Calculated properties

vapor-phase ligand metathesis of RhCl(CO)₂ with In(CH₃)₃ giving Rh(CH₃)(CO)₂ and In(CH₃)₂Cl / r2SCAN-D4//ωB97X-D3(BJ) (remark: not checked against measurements) / reaction enthalpy at 298 K -25.9 kJ/mol
the gas-phase abstraction SnCl2 + SiCl3 → SnCl + SiCl4 / CCSD(T)//ωB97X-D3(BJ) / reaction enthalpy at 298 K -60.4 kJ/mol
gas-phase reaction SiCl(CH₃)₂(OCH₃) + CH₃OH → SiCl(CH₃)(OCH₃)₂ + CH₄ / PW6B95-D3(BJ)//ωB97X-D3(BJ) / reaction enthalpy at 298 K -115.6 kJ/mol
vapor-phase ligand metathesis of RuO(CH₃)₂F₂ with Al(CH₃)₃ giving RuO(CH₃)₃F and Al(CH₃)₂F / r2SCAN-D4//ωB97X-D3(BJ) (remark: not checked against measurements) / reaction enthalpy at 298 K -151.4 kJ/mol
vapor-phase ligand metathesis of AlH₂Cl with SiH₄ giving AlH₃ and SiH₃Cl / PBE0-D3(BJ)//ωB97X-D3(BJ) (remark: not checked against measurements) / reaction enthalpy at 298 K 76.4 kJ/mol
gas-phase reaction SiCl(CH₃)₃ + HBr → SiBr(CH₃)₃ + HCl / r2SCAN-D4//ωB97X-D3(BJ) / reaction enthalpy at 298 K 4.6 kJ/mol
the gas-phase reaction IrO2 → IrO + O / CCSD(T)//PBE0-D3(BJ) (remark: not checked against measurements; the program warned about an electronic state; spin-orbit coupling is treated only roughly) / reaction enthalpy at 298 K 552.4 kJ/mol
gas-phase abstraction Ru(MeCp)2 + Cl → Ru(cyclo[C(CH2)CHCHCHCH])(MeCp) + HCl / r2SCAN-D4//ωB97X-D3(BJ) (remark: the same calculation in ωB97M-V missed its lab check on transition metals' reaction enthalpies) / reaction enthalpy at 298 K -63.5 kJ/mol
gas-phase reaction of Ni(CO)₃ with HF giving the oxidative-addition product NiHF(CO)₃ / PBE0-D3(BJ)//ωB97X-D3(BJ) (remark: the same calculation in ωB97M-V missed its lab check on transition metals' reaction enthalpies; the path may end in a higher isomer of the product) / reaction enthalpy at 298 K 105.1 kJ/mol
gas-phase reaction GeH₄ + HN(CH₃)₂ → GeH₃N(CH₃)₂ + H₂ / PW6B95-D3(BJ)//ωB97X-D3(BJ) / reaction enthalpy at 298 K 12.7 kJ/mol
gas-phase protolysis Ni(CH2CHCH2)Cp + CH3CH(CH3)OH → Ni(CH3CH(CH3)O)Cp + CH3CHCH2 / ωB97M-V//ωB97X-D3(BJ) (remark: this method missed its lab check on transition metals' reaction enthalpies) / reaction enthalpy at 298 K 7.8 kJ/mol / Gibbs energy of reaction at 100 °C and 1 bar 1.1 kJ/mol / Gibbs energy of reaction at 200 °C and 1 bar 0.1 kJ/mol / Gibbs energy of reaction at 300 °C and 1 bar -0.7 kJ/mol / Gibbs energy of reaction at 400 °C and 1 bar -1.3 kJ/mol
Ir(acac)(CO)₂ + GeH₄ → IrH(CO)₂ + GeH₃OC(CH₃)(CHC(CH₃)(O)) (ligand exchange, gas phase), acac: acetylacetonate / r2SCAN-D4//ωB97X-D3(BJ) (remark: not checked against measurements) / reaction enthalpy at 298 K 216.1 kJ/mol